DFT results

Task: estimate the r²SCANh result for ZnIn2SnO6 [R3].
Answer: formation enthalpy -1.78 eV per atom

Q: What does r²SCAN+rVV10 give for orthorhombic Sr2Au3Bi [Fmmm, orthorhombic]?
A: The formation enthalpy is -0.76 eV per atom.